At the HSE06 level, the Al interstitial ($\mathrm{Al_{i}}$) in B-niobia [C2/c, No. 15] (remark: a lower state may be missing; this method missed its lab check on levels) shows a free-to-bound emission linewidth at 300 K (hole capture in charge state +2) of 0.70 eV.

At the HSE06 on r2SCAN geometries level, a Ga atom (bonded to 4 O; 2.91 Å from the defect) at an O vacancy holding one H (charge -1; as H on metal; the missing O was bonded to 1 In, 2 Ga and 1 Zn; nearest metals Ga at 1.9 Å, Ga at 2.2 Å, In at 2.3 Å, Ga at 2.9 Å and Zn at 3.0 Å) in amorphous InGaZnO4 of low density (4.75 g/cm³) (remark: such values missed their lab check; a learned potential made the glass; metals trap two of the electrons, and in HSE06 such forms are almost never as stable as charge +1) shows a C_Q (e²qQ/h) of ⁷¹Ga of -14.8 MHz.

According to r2SCAN+rVV10, F$_2$ on clean Si$_{0.5}$Ge$_{0.5}$(100), p(2×2) reconstruction with asymmetric (buckled) dimers (coverage 0.82 per nm², reacted: split into 2 × F (on Si), 1 F-F bond opened) (remark: one random arrangement of the alloy) has a QTAIM net charge on the adsorbate's original atoms of -1.77 e and an E$_{vac}$(after adsorption) − E$_{vac}$(before adsorption) of 0.35 eV.

At the HSE06 ΔSCF on r2SCAN+rVV10 geometries level, an O atom (bonded to Ru; one of 2 alike) of intact adsorbed RuO4 on H–Si(111) (one Si–H bond per top-layer atom) (coverage 0.87 per nm²) (remark: not checked against measurements; at best metastable, as a reacted form is lower; a bond of the surface opens; less sure, as electrons probably drifted into a level that the hole pulls down) shows an O 1s core-level shift with respect to Ru-bound O in gaseous RuO$_4$ of -4.37 eV.